Simulation summary

Crystal & Space group & System & Functional & Remark & Result \\
\hline
V(110) on TiO2-ended BaTiO3(001) (cubic perovskite structure) & - & - & r²SCAN+rVV10 & this method failed a lab check: a work of adhesion's change between two substrates & work of separation 3.32 J/m²; work of adhesion (at most twice the metal's surface energy) 3.32 J/m²; contact angle 82.3 degrees \\
Cd$_{2}$In$_{3}$O$_{12}$Sn$_{3}$ & R3 & - & DFT-PBEsol & - & formation energy -1.53 eV per atom \\
Ti3P & P42/n & (210) surface & DFT-r2SCAN & - & work function 3.68 eV \\
P-3m1 Mg3Sb2(10-11) on Pnma SnSe(100) & - & - & r²SCAN+rVV10 & - & work of separation 0.504 J/m²; shortest distance across 2.64 Å; interface dipole -0.0607 eV \\
F-doped Cu at 750 K & - & - & DFT-r2SCAN & - & free energy of segregation to grain boundaries -0.896 eV; segregation energy at the deepest site -1.23 eV; volume added per dissolved atom 0.606 Å³ \\
film of YPO$_{4}$(100) on BaZnOS(110) & - & - & r²SCAN+rVV10 with HSE06 band edges & - & valence offset (film less substrate) -2.82 eV; conduction offset (film less substrate) 1.67 eV \\
PtTe$_{2}$/PtSeTe heterobilayer & - & - & HSE06 with r²SCAN's spin-orbit shift & - & computed lower sheet's gap 1.13 eV; computed upper sheet's gap 0.646 eV \\
IrO$_{2}$(110) on top of Er(0001), coincidence cell 2 & - & - & r²SCAN+rVV10 & - & work of separation 6.08 J/m²; shortest distance across 2.13 Å; contact potential 2.62 eV \\
CsCl(110) on top of NiPS$_{3}$(001) & - & - & r²SCAN+rVV10 & - & work of separation 0.254 J/m²; shortest distance across 3.71 Å; interface dipole -0.225 eV \\
B$_{6}$P(10-11) on top of BiInO$_{3}$(010) & - & - & r²SCAN+rVV10 & - & work of separation 2.71 J/m²; shortest distance across 1.44 Å; interface dipole 2.02 eV \\
single-layer MoSSe (S side down)/VSe$_{2}$ interface & - & - & r²SCAN+rVV10 & - & unrelaxed work of separation 0.317 J/m²; spacing 3.29 Å; work function of the contact 5.22 eV; change of vacuum level on adding the sheet -0.762 eV \\
TiAl(110) on top of Li$_{3}$Sb(100), coincidence cell 2 & - & - & r²SCAN+rVV10 & - & shortest distance across 2.65 Å; interface dipole 1.92 eV \\
La$_{4}$O$_{4}$Se$_{3}$(010) with a Ti$_{2}$O$_{3}$(11-20) overlayer & - & - & r²SCAN+rVV10 with HSE06 band edges & this method failed a lab check: a barrier's change between two metals on one substrate & electron barrier 0.218 eV; hole barrier 2.01 eV \\
FeAl$_{3}$Si$_{2}$(001) on top of MgO(100), coincidence cell 2 & - & - & r²SCAN+rVV10 & this method failed a lab check: work of separation & work of separation 1.02 J/m² \\
P4/mmm FePd(001) on Fm-3m SrO(100) & - & - & r²SCAN+rVV10 with HSE06 band edges & this method failed a lab check: a barrier's change between two metals on one substrate & electron barrier 0.948 eV; hole barrier 3.83 eV \\
I4/mmm MoSi2(001) on P21/c HfO2(10-1) & - & - & r²SCAN+rVV10 & this method failed a lab check: work of separation & work of separation 1.52 J/m² \\
NdTe(100) on top of BaS(100) & - & - & r²SCAN+rVV10 & this method failed a lab check: work of separation & work of separation 1.01 J/m² \\
Ga7AlSb8 & F-43m & - & DFT-HSE06 & - & complexity factor of the electrons in HSE06 0.9; electron mass in HSE06, in the lightest direction 0.07 mₑ; electron mass in HSE06, in the heaviest direction 0.07 mₑ; least vertical distance from the electrons' band to the next, near its edge, in HSE06 0.03 eV; assured complexity factor of the electrons in HSE06 0.9; assured density-of-states mass of the electrons in HSE06 0.06 mₑ \\
CaO(100) with a ZrC(100) overlayer & - & - & r²SCAN+rVV10 with HSE06 band edges & this method failed a lab check: a barrier's change between two metals on one substrate & electron barrier 2.11 eV; hole barrier 3.20 eV \\
film of hexagonal MoS$_{2}$(0001) on Na$_{2}$PtO$_{2}$(001) & - & - & r²SCAN+rVV10 with HSE06 band edges & - & valence offset (film less substrate) -0.331 eV; conduction offset (film less substrate) -2.07 eV \\
Fm-3m SrSe(100) on Pmn21 Cu3AsS4(110) & - & - & r²SCAN+rVV10 & - & work of separation 0.372 J/m²; shortest distance across 2.47 Å; interface dipole -0.908 eV \\
Ru/BAs(110) & - & - & DFT-r2SCAN & - & interface energy 1.45 J/m² \\
ScNi$_{2}$(111) on top of CdBr$_{2}$(0001) [4H polytype], coincidence cell 2 & - & - & r²SCAN+rVV10 & this method failed a lab check: work of separation & work of separation 0.623 J/m² \\
film of InP(110) on Cu$_{3}$NbSe$_{4}$(110) & - & - & r²SCAN+rVV10 with HSE06 band edges & - & valence offset (film less substrate) 0.0384 eV; conduction offset (film less substrate) -0.728 eV \\